* hexagonal TaN (P-62m, hexagonal), dilute-limit Si incorporation: DFT (r2SCAN) (remark: it replaces Ta; with a chemical potential of -1.69 eV for the replaced atom) enthalpy of solution from the pure element 1.32 eV